First-principles data

formula & space group & system & functional & result \\
\hline
Ta$_{2}$NbMo$_{3}$(110) surface & P4/mmm, tetragonal & 9.0 Å slab & hybrid DFT (HSE06) & density of states within about 0.2 eV of the Fermi level 0.661 states/eV per atom \\
NbOBrI2 & C2/m & neutral Br vacancy, 30-atom cell & DFT (r2SCAN) & net spin moment of the cell 1 μB \\